formula & system & functional & remark & result \\
\hline
hydroxylated wurtzite ZnO(10-10) with 3.0 terminal OH, 3.0 bridging OH and 3.0 H2O per nm² & Cl atom (in ClMoO2; bonded to Mo) of reacted MoO2Cl2 (split into ClHMoO3 (with OH from the slab, with no bond to the surface) and Cl (on Zn)), coverage = 0.75/nm2 & r2SCAN+rVV10 & other products may be lower & d_Cl-Mo 2.27 angstrom; z − z(top heavy atom of the adsorbate-free surface) 3.1 angstrom \\
bare Ni(111) surface & Cl atom (in Cl4Mo; bonded to Mo, and to 2 Ni of the surface; one of 2 alike) of the adsorbed product of the step MoCl5 → MoCl4* + Cl*, coverage = 1.20/nm2 & r2SCAN+rVV10 & the product may have lower forms & d_Cl-Mo 2.46 angstrom; shortest Cl(adsorbate)–Ni(surface) bond length 2.38 angstrom; longest Cl–Ni bond length to the surface 2.58 angstrom; z − z(top heavy atom of the adsorbate-free surface) 2.2 angstrom \\